PBEsol predicts that Ba2SH2 (P-3m1, #164) (P = 1.5 GPa) has a calculated smallest direct gap of 2.159 eV. DD-RSH-CAM gives ScZnAlO4 (R3m) (+1.2% uniaxial strain along [0001]) a calculated smallest direct gap of 6.563 eV. PET-MAD-S 1.6+D3(BJ) (machine-learned potential) predicts that Po3SeS5 (P1, #1) has an energy of formation of -0.05 eV per atom. HSE06 gives LaCuS2 (P3m1) (at 3 GPa) a calculated band gap of 2.44 eV. PBEsol gives GeSi6C (P3m1, #156) (under biaxial strain of +1.5% in the (0001) plane) a volume of 18.2 Å³ per atom. DD-r²SCANH predicts that ZnBeSe2 (I-42d) has a calculated band gap of 4.08 eV. PBEsol predicts that ZrCuAg2 (I-4m2) has an energy of formation of -0.04 eV per atom. r²SCAN+rVV10 predicts that GeSbTe3 (P21/m, #11) (P = 1 GPa) has a lowest optical phonon at the zone centre (negative if imaginary) of 41.86 cm⁻¹. PBEsol predicts that MgIn2SeSTe2 (P1, #1) (remark: without LO-TO splitting) has a top optical phonon of 313 cm⁻¹. PET-OMat-S (machine-learned potential) predicts that Mg2ZnSe2Te (I-4m2) has a lowest optical phonon at the zone centre (negative if imaginary) of 49.46 cm⁻¹. r²SCAN+D4 predicts that BTe (Fmm2, #42) (same cell size and shape as BSe) has a density of states within about 0.2 eV of the Fermi level of 0.087 states/eV per atom. PBEsol gives Mg2Ge4Te2SSe3 (Cm, #8) an energy of formation of -0.47 eV per atom. HSE06 predicts that Pb2HfNbO6 (R3m, #160) has a lowest optical phonon at the zone centre (negative if imaginary) of -46.10 cm⁻¹. r2SCAN predicts that PdIn2 (I4/mcm, #140) (under biaxial strain of +0.8% in the (100) plane) has a lattice constant c of 5.748 Å, a density of 9.008 g/cm³, a mean distance to the nearest neighbour of 2.830 Å, a shortest distance from In to its first shell of neighbours of 2.830 Å, a longest distance from In to its first shell of neighbours of 3.640 Å and a strain normal to the (100) plane of -0.863 %. r2SCAN predicts that Cu2ZnSiS2Se2 (Fmm2) (remark: without LO-TO splitting) has a top optical phonon of 458 cm⁻¹. PBEsol predicts that CaRh3GaGe (P-6m2, #187) has a density of states within about 0.2 eV of the Fermi level of 0.481 states/eV per atom, a shear modulus (Hill average) of 74.12 GPa, a Young's modulus (Hill average) of 190.6 GPa, an elastic constant C11 of 218.9 GPa, an elastic constant C12 of 74.83 GPa and an elastic constant C13 of 124.8 GPa. PET-OMat-S (machine-learned potential) predicts that CaCuO2 (P4/mmm, #123) (under biaxial strain of -1.6% in the (110) plane) has a volume of 11.7 Å³ per atom. r²SCAN+rVV10 gives Pd2PtAu (P4/mmm, #123) a density of states within about 0.2 eV of the Fermi level of 1.473 states/eV per atom and a mean Fermi velocity of 2.728 10⁵ m/s. PBEsol gives Hf2Si (P63/mmc, #194) an energy of formation of -0.54 eV per atom. When Hf2Si (I4/mcm) is measured, the formation enthalpy is -188.3 kJ/mol, or -0.6505 eV/atom. r2SCAN predicts that Sr5Mg (R32, #155) (remark: doubtful: the average over energy may be far from the value at the Fermi level itself, and can even change the other way) has a density of states within about 0.2 eV of the Fermi level of 1.140 states/eV per atom. EAM (force field) predicts that Zr2Fe2Al (Immm, #71) (uniaxial strain ε = +3% along [100]) has a lowest optical phonon at the zone centre (negative if imaginary) of 65.43 cm⁻¹. PBEsol predicts that Ca2Sn2GeP (P4mm, #99) has a density of states within about 0.2 eV of the Fermi level of 0.409 states/eV per atom, a shear modulus (Hill average) of 23.64 GPa, a Young's modulus (Hill average) of 59.95 GPa, an elastic constant C11 of 71.89 GPa, an elastic constant C12 of 44.55 GPa and an elastic constant C13 of 15.90 GPa. r²SCAN+rVV10 predicts that ZrGeS2Se2 (P-3m1, #164) has a calculated smallest direct gap of 0.673 eV. r2SCAN predicts that AuIn3As2Te2 (P-4m2) (at 2 GPa) has a volume of 29.9 Å³ per atom.